Computed values

Compound	Theory	Remark	Result
hexagonal MoS2 (0001) deposited on rhombohedral CdCN2 (11-20)	r2SCAN+rVV10 with HSE06 band edges	-	valence band discontinuity ΔE_v (positive if higher in MoS2) -0.41 eV; conduction band discontinuity ΔE_c (positive if higher in MoS2) -2.56 eV
6H-SiC (0001) contacted by VZn3	DFT (r2SCAN)	-	γ_int 1.64 J m⁻²
film of hexagonal NbSi2 (10-10) on perovskite LaRhO3 (001)	r2SCAN+rVV10	this method failed a lab check: work of separation	work of separation 3.24 J m⁻²
I-42d CuInS2(101) on I-42d CuGaSe2(101), fit 2	r2SCAN+rVV10 with HSE06 band edges	not checked against measurements	valence band discontinuity ΔE_v (positive if higher in CuInS2) -0.23 eV; conduction band discontinuity ΔE_c (positive if higher in CuInS2) -0.40 eV
film of hexagonal PdTe (0001) on rhombohedral B6As (0001)	r2SCAN+rVV10	-	shortest interatomic distance across the interface 2.07 Å; interface dipole potential step ΔV -0.44 eV
monolayer h-BN on TiS2	r2SCAN+rVV10 with HSE06 band edges	-	φ_Bn 4.766 eV; φ_Bp 0.855 eV
4H-SiC–amorphous Ti0.6La0.4O1.8 interface	r2SCAN with hybrid band edges	a learned potential made the glass	ΔE_v (barrier for holes) 2.109 eV
Si–amorphous La0.9Al0.1O0.91N0.39 interface	DFT (r2SCAN)	a learned potential made the glass; this method failed its lab check	ρ (insulator) 5.686 g cm⁻³; insulator's high-frequency relative permittivity ε_∞ 4.896
Si (111) contacted by Hf3Si2, with segregated Y	r2SCAN with HSE06 band edges	this method failed its lab check	φ_Bn 0.39 eV; φ_Bp 0.73 eV
P4/mmm TiAlN2(001) [rock salt (100)] on P-3m1 CaCd2P2(10-11)	r2SCAN+rVV10	this method failed a lab check: work of separation	work of separation 0.82 J m⁻²
GaSb (110) contacted by LaSi2	r2SCAN with HSE06 band edges	this method failed a lab check: a barrier's change between two contacts on one III–V crystal; this method failed a lab check: a barrier's change between two nitrides or other such compounds on Si or Ge	φ_Bn 0.32 eV; φ_Bp 0.22 eV
Hg0.25Cd0.75S0.0625Te0.9375/MgTe interface on CdTe(001)	HSE06 + spin-orbit coupling	-	conduction band discontinuity ΔE_c (positive if higher in MgTe) 1.410 eV; valence band discontinuity ΔE_v (positive if higher in Hg0.25Cd0.75S0.0625Te0.9375) 0.780 eV; calculated energy gap of Hg0.25Cd0.75S0.0625Te0.9375 0.745 eV; calculated energy gap of MgTe 2.935 eV
SiGe (110) contacted by Sc2Pt	r2SCAN with HSE06 band edges	this method failed its lab check	φ_Bn 0.53 eV; φ_Bp 0.51 eV
AlGaAs2 (110) contacted by Ir	DFT (r2SCAN)	-	γ_int 0.85 J m⁻²
film of cubic CsHgF3 (100) on B1 KI (100)	r2SCAN+rVV10	-	work of separation 0.57 J m⁻²; shortest interatomic distance across the interface 2.53 Å; interface dipole potential step ΔV 0.66 eV
Si (100) contacted by Nb5Si3, with segregated Be	r2SCAN with HSE06 band edges	this method failed its lab check	φ_Bn 0.41 eV; φ_Bp 0.71 eV